- α-cristobalite SiO2 (space group P41212), (001) surface, 8.8 Å film: PW91 conduction band minimum below the vacuum level 3.84 eV; vs experiment: SiO2 (amorphous): electron affinity 0.9 eV (300 K, approximate)
- CdBeSeTe (space group P3m1), (11-20) surface, 12.5 Å film: PBE+D3(BJ) conduction band minimum below the vacuum level 3.78 eV
- GaS (space group #166), 2D sheet, 1-layer slab: r²SCAN+D3(BJ) conduction band minimum below the vacuum level 3.48 eV
- Si$_{3}$Ge$_{2}$Sn(100) surface (space group #44), hydrogen-terminated film, 6.0 Å thick: LDA conduction band minimum below the vacuum level 3.53 eV
- WS$_{2}$, 2D sheet: HSEsol conduction band minimum below the vacuum level 3.84 eV
- GaAl$_{3}$P$_{3}$As(11$\bar{2}$0) surface (space group #160), 5.8-Å-thick slab: HSE06 (remark: doubtful: the step to a band edge, which was taken from another method's bands, may not hold here) conduction band minimum below the vacuum level 4.93 eV
- wurtzite CdO(10$\bar{1}$0) surface, 15.5-Å-thick slab: GGA-PBE conduction band minimum below the vacuum level 5.22 eV
- Na2BrF (space group P4/mmm), (110) surface, 5.6 Å film: rSCAN conduction band minimum below the vacuum level 1.85 eV
- wurtzite LiCl(11$\bar{2}$0) surface, 13.7-Å-thick slab: GGA-PBEsol conduction band minimum below the vacuum level 1.82 eV
- Sb$_{2}$S$_{3}$ (space group #12), 2D sheet, 1-layer slab: HSE03 conduction band minimum below the vacuum level 4.67 eV
- clinopyroxene MgGeO$_{3}$(001) surface, 7.7-Å-thick slab: GGA-PBE conduction band minimum below the vacuum level 4.62 eV
- BAs (space group #194), 2D sheet, 3 ML: optB88-vdW conduction band minimum below the vacuum level 4.88 eV
- wurtzite CdTe (space group P63mc), (11-20) surface, 11.7 Å film: GGA-PBE conduction band minimum below the vacuum level 3.96 eV; vs experiment: CdTe (zinc blende, F-43m): electron affinity 4.28 eV (300 K)
- HgZnSeTe (space group P3m1), (11-20) surface, 8.6 Å film: r²SCAN conduction band minimum below the vacuum level 4.27 eV
- AgInTe2 (space group R3m), (11-20) surface, 9.3 Å film: GGA-PBE conduction band minimum below the vacuum level 4.44 eV
- Li$_{3}$Ga$_{2}$AlO$_{6}$(010) surface (space group #12), 13.0-Å-thick slab: GGA-PBEsol conduction band minimum below the vacuum level 3.02 eV
- wurtzite GaAs (space group P63mc), (11-20) surface, 6.0 Å film: r²SCAN conduction band minimum below the vacuum level 4.46 eV; vs experiment: GaAs (F-43m): electron affinity 4.07 eV (300 K)
- In$_{2}$NAs(100) surface (space group #31), 3.9-Å-thick slab: GGA-PBEsol conduction band minimum below the vacuum level 3.31 eV
- InN(110) surface (space group #216), 16.1-Å-thick slab: GGA-PBE conduction band minimum below the vacuum level 4.89 eV; vs experiment: InN (P63mc): electron affinity 5.8 eV
- MoSe2, sheet: HSEsol conduction band minimum below the vacuum level 3.70 eV
- LiSbSe$_{2}$(010) surface (space group #11), 8.6-Å-thick slab: rev-vdW-DF2 conduction band minimum below the vacuum level 4.80 eV
- Cd$_{2}$PI(11$\bar{2}$0) surface (space group #156), 6.5-Å-thick slab: r²SCAN conduction band minimum below the vacuum level 3.69 eV
- AlBP2 (space group C2/m), (100) surface, 5.9 Å film: r²SCAN conduction band minimum below the vacuum level 4.83 eV
- Tl$_{3}$AsSe$_{3}$(11$\bar{2}$0) surface (space group #160), 14.7-Å-thick slab: HSE06@PBE conduction band minimum below the vacuum level 3.62 eV
- GaAlInP$_{3}$(11$\bar{2}$0) surface (space group #156), 5.9-Å-thick slab: GGA-PBEsol conduction band minimum below the vacuum level 4.96 eV
- Al$_{5}$PAs$_{3}$Sb(010) surface (space group #8), 4.1-Å-thick slab: GGA-PBEsol conduction band minimum below the vacuum level 3.82 eV
- beta-Si$_{3}$N$_{4}$(0001) surface, 4.4-Å-thick slab: GGA-PBEsol conduction band minimum below the vacuum level 4.62 eV; vs experiment: Si3N4 (amorphous): electron affinity 2.1 eV
- Al$_{2}$O$_{3}$, (100)-oriented film, film thickness ~12 Å: LAK conduction band minimum below the vacuum level 2.03 eV
- skippenite (Bi2Se2Te) (space group R-3m), sheet, 3 layers: HSE06@PBE conduction band minimum below the vacuum level 4.61 eV
- YAlN$_{2}$(11$\bar{2}$0) surface (space group #156), 6.9-Å-thick slab: PBE0@PBE conduction band minimum below the vacuum level 1.51 eV
- P$_{2}$Te$_{3}$(010) surface (space group #62), 5.8-Å-thick slab: GGA-PBEsol conduction band minimum below the vacuum level 4.50 eV
- 4H-SnS2 (space group P63mc), sheet, 3 layers: PBE+D3(BJ) conduction band minimum below the vacuum level 5.31 eV; vs experiment: SnS2 (P-3m1): electron affinity 4.16 eV (single crystal, 300 K, slight surface contamination, possible band bending, XPS and IPES)